Calculated properties

Crystal; Space group; System; Method; Surface energy γ [J/m^2]
monoclinic NaAl4W3Re4O27; P21, #4; (101)-oriented surface; r2SCAN meta-GGA; 1.16